Simulation summary

We ran hybrid DFT (HSE06) on V on Hf's site in amorphous HfO2 (mean over sites) (remark: this method failed its lab check; a learned potential made the glass) and found that its U_eff (q = 0) is 0.94 eV and its U_eff (q = -1) is 1.65 eV. We ran hybrid DFT (HSE06) on C in an interstitial position in a-Ta0.2857O0.7143 (mean over sites) (remark: this method failed its lab check; a learned potential made the glass) and found that its U_eff (q = +1) is -0.32 eV, its U_eff (q = 0) is 0.19 eV, its U_eff (q = -1) is -0.15 eV, its U_eff (q = -2) is 0.46 eV and its U_eff (q = -3) is -0.95 eV. We ran hybrid DFT (HSE06) on N on O's site in amorphous HfAl2O5 (mean over sites) (remark: this method failed its lab check; a learned potential made the glass) and found that its U_eff (q = 0) is 0.46 eV. We ran hybrid DFT (HSE06) on Pt on Si's site in amorphous Si3N4 (mean over sites) (remark: this method failed its lab check in oxides; a learned potential made the glass) and found that its U_eff (q = -1) is 0.47 eV and its U_eff (q = -2) is 1.47 eV.